Simulation summary

* Al(N(CH3)2)3 adsorbed on Al-terminated RuAl(100) precovered with 1.9 acac per nm², 1.61 nm² cell, acac: acetylacetonate: r2SCAN+rVV10//rev-vdW-DF2 (remark: the same calculation in rev-vdW-DF2 missed its lab check on clean surfaces) E_ads (negative if bound) -3.07 eV, ΔΔE_ads vs. clean surface (positive = weaker binding) 0.04 eV
* Al(Me-amd)Cl2(ads) → AlCl2(ads) + Me-amd(ads) on Al-terminated Ni2Al3(10-11), Me-amd: N,N'-dimethylacetamidinate: rev-vdW-DF2 (remark: this method missed its lab check; the barrier may be far too high, as the path may not begin at the reactant's lowest pose) transition-state energy relative to the adsorbed reactant 0.57 eV, Ea,app (from the gas-phase reactant) -2.15 eV